{"compound": "HfZrO4 (HZO)", "space_group": "Pc, No. 7", "system": "Ag-on-Hf substitution (Ag_Hf), polar orthorhombic phase, Hf and Zr in alternate (001) planes, charge -2, spin 1/2, about C1 symmetry, nucleus: Zr with 7 O at 2.05 to 2.24 Å, 3.44 Å from the atom with the most spin", "method": "DD-PBE0 on HSE06 geometries", "remark": "hardly checked against measurements for such a metal; the isotropic part is numerically unsure by about 3 MHz; the isotropic part lacks core polarization", "isotropic hyperfine parameter a for zirconium-91 [MHz]": 2.64}